Computed values

GGA-PBEsol run on Sc3SnO (P4/mbm), (100) surface, 6.2 Å film (remark: doubtful: this method may have relaxed the cell to another structure than the given one) finished: surface energy = 1.40 J/m2
GGA-PBEsol run on helvine (Be3Mn4Si3O12S) (remark: not the ground state) finished: net magnetic moment = 0.87 μB/atom
HSE run on YCu4Zn2 (I4/mmm), (100) surface, 6.4 Å film finished: calculated band gap = 0.00 eV
GGA-PBEsol run on TcP3 (Pnma), (010) surface, 4.6 Å film finished: work function = 4.38 eV
BLYP run on tetragonal ScAu4 (I4/m, No. 87) finished: density of states within about 0.4 eV of the Fermi level = 0.333 states/eV per atom
SCAN+rVV10 run on Ta2O5 (Cmcm), neutral Ta vacancy, 42-atom cell, O-rich (remark: doubtful: it includes the strain energy of another functional's geometry) finished: formation energy = 4.67 eV
PBEsol+DMFT run on orthorhombic Ti3SiO (Cmcm, No. 63), Ge at the Si position (GeSi), substitution level 1/6 finished: largest lasting moment of a d shell in the paramagnet = 0.121 μB, largest instantaneous moment of a d shell = 1.616 μB
r²SCAN+rVV10 run on monoclinic Ta3Mo8 (C2/m, No. 12) finished: volume = 16.1 Å³/atom
r²SCAN+D3(BJ)-ATM run on rhombohedral Sc2MoAl3 (R-3m, No. 166), Nb at the Sc position (NbSc), substitution level 1/16 finished: density of states within about 0.4 eV of the Fermi level = 0.652 states/eV per atom
r²SCAN run on Rb2RhF6 (P-3m1), (11-20) surface, 8.8 Å film finished: net magnetic moment = 0.11 μB/atom
GGA-PBEsol run on gamma-MoC (P-6m2), Pb substituting for Mo, 1 in 18 finished: density of states within about 0.4 eV of the Fermi level = 0.276 states/eV per atom
r²SCAN+D3(BJ) run on monoclinic Hf2VTe6 (C2/m, No. 12), isolated sheet, 2 layers thick finished: cleavage energy = 0.36 J/m2
r²SCAN run on Mg2Th (Fd-3m), neutral Th-on-Mg antisite, 24-atom cell finished: mean outward shift of the defect site's first shell of neighbours = 0.120 Å, largest shift of a host atom = 0.131 Å
r²SCAN run on WMoSSe3 (Pmc21), sheet, 1 layer (remark: doubtful: it includes the strain energy of another functional's geometry) finished: formation energy = -0.73 eV/atom
r²SCAN run on LiNbO3-type ZnGeO3 (R3c), Al substituting for Zn, 1 in 8 finished: substitution energy = -2.27 eV
HSE run on orthorhombic Ti4BN2 (Cmcm, No. 63), neutral vacant Ti site (VTi) (next to 3 N), supercell of 42 atoms finished: density of states within about 0.4 eV of the Fermi level = 0.349 states/eV per atom